Simulation summary

Q: What does PBEsol give for Cr3Ta5 in P4/mmm (remark: without LO-TO splitting)?
A: The highest Γ-point phonon frequency is 275 cm⁻¹.

Q: What does MACE-MPA-0 (machine-learned potential) give for B6CrNb2 in P6/mmm?
A: The minimum optical phonon frequency ω_min at the Γ point (imaginary modes negative) is 130.3 cm⁻¹.

Task: estimate the PBEsol result for AlLa4NO8Si in P21/c.
Answer: minimum optical phonon frequency ω_min at the Γ point (imaginary modes negative) 65.17 cm⁻¹, mean electronic dielectric constant ε∞ 4.062 and orientationally averaged refractive index in the long-wavelength limit 2.015

Task: estimate the r2SCAN result for FeGeTi in P63/mmc.
Answer: D(E) averaged from about 0.2 eV below to about 0.2 eV above EF 0.768 states/eV per atom

Experiment gives LaGaO3 (perovskite, Pnma) a density of 7.208 g/cm³ (from unit-cell volume).
Q: What does r2SCAN give for LaGaO3 in Imma?
A: The unit-cell parameter a is 5.492 Å, the unit-cell edge length b is 7.768 Å, the unit-cell parameter c is 5.547 Å, the mass density is 7.203 g cm⁻³ and the average nearest-neighbor distance ⟨dNN⟩ is 2.062 Å.

Q: What does N12 give for Se5TeTi3 in R3 (constrained to the Hf3Se5Te lattice)?
A: The D(E) averaged from about 0.2 eV below to about 0.2 eV above EF is 0.456 states/eV per atom.

Q: What does HISS give for C4Cr4Mo2NbZr in I4mm?
A: The calculated Eg is 0.00 eV.

Q: What does r2SCAN give for CoV5 in Cmmm (under biaxial strain of +0.75% in the (001) plane)?
A: The unit-cell parameter a is 2.970 Å, the unit-cell edge length b is 12.44 Å, the unit-cell parameter c is 4.115 Å, the mass density is 6.854 g cm⁻³, the average nearest-neighbor distance ⟨dNN⟩ is 2.526 Å and the minimum first-shell distance around Co is 2.515 Å.